DFT results

Calculations on an O atom (bonded to 1 In and 3 Zn; 2.71 Å from the defect) at an O vacancy (charge 0; the missing O was bonded to 1 In, 1 Ga and 2 Zn; nearest metals Ga at 1.5 Å, In at 1.9 Å, Zn at 2.2 Å, Zn at 2.5 Å and In at 3.5 Å) in a-InGaZnO<sub>4</sub> (cooling rate 270 K/ps) with HSE06 on r2SCAN geometries (remark: such values missed their lab check; a learned potential made the glass) yield a quadrupole coupling C_Q of ¹⁷O of 1.83 MHz.